First-principles data

r2SCAN gives Mg4Al3Ge4 (C2/m, No. 12) a ΔHf of -0.1 eV per atom.
r2SCAN predicts that KIn(SO4)2 (R-3, No. 148) has a ΔHf of -1.8 eV per atom.
r2SCAN predicts that RaZn2P2 (P-3m1) has a ΔHf of -0.7 eV per atom.
r2SCAN+rVV10 gives Cs2Sn2BrCl5 (Pc) a ΔHf of -1.7 eV per atom.
r2SCAN predicts that niobia (Nb2O5) (P41212, No. 92) has a ΔHf of -2.9 eV per atom. As measured, Nb2O5 (phase not stated) has a formation enthalpy of -1896.5 kJ/mol, or -2.808 eV/atom.
r2SCAN+rVV10 predicts that titanium(II) fluoride (TiF2) (P-3m1, No. 164) (nonmagnetic calculation) has a ΔHf of -3.0 eV per atom.
r2SCAN gives SmBiV2O8 (I-4, No. 82) a ΔHf of -2.7 eV per atom.
r2SCAN+rVV10 predicts that KI5O13 (C2, No. 5) has a ΔHf of -0.5 eV per atom.
r2SCAN gives RbPN2 (Fd-3m, No. 227) a ΔHf of -0.6 eV per atom.
PBEsol gives Na2PbMgO4 (P2/m, No. 10) a ΔHf of -1.7 eV per atom.
r2SCAN+rVV10 gives KInBi2 (I4/mcm, No. 140) a ΔHf of -0.2 eV per atom.
r2SCAN+rVV10 gives YSc2I4Br2 (P-3m1, No. 164) a ΔHf of -1.5 eV per atom.
r2SCAN predicts that SrPt2Zn2 (I4/mmm, No. 139) has a ΔHf of -0.7 eV per atom.
r2SCAN+rVV10 predicts that K3BaSbTe (Pmmn, No. 59) has a ΔHf of -1.1 eV per atom.
r2SCAN+rVV10 predicts that SrTl5PbH (P4/nmm) has a ΔHf of -0.2 eV per atom.
r2SCAN predicts that BeGeO3 (Cc, No. 9) has a ΔHf of -2.2 eV per atom.
r2SCAN gives LaGaGe7 (Amm2) a ΔHf of -0.2 eV per atom.
r2SCAN+rVV10 gives KLiSiF6 (P-31c, No. 163) a ΔHf of -3.4 eV per atom.
PBEsol predicts that CoO2H (R-3m) has a ΔHf of -1.1 eV per atom.
r2SCAN gives TiNbC (Cmmm) a ΔHf of -0.6 eV per atom.
r2SCAN+rVV10 predicts that Sc2CoCu (Fm-3m, No. 225) has a ΔHf of -0.2 eV per atom.
r2SCAN+rVV10 gives CuBr2Cl5 (P2/c, No. 13) a ΔHf of -0.3 eV per atom.
r2SCAN+rVV10 gives AgWO3(OH)·H2O (P21, No. 4) a ΔHf of -1.4 eV per atom.
r2SCAN gives RhSn (Pnma) a ΔHf of -0.5 eV per atom.